Computed values

Within SCAN, Fe$_2$SiGe [P4/mmm, No. 123] is found to have an energy of mixing from FeSi and FeGe in the Pm-3m structure of 41.23 meV/atom.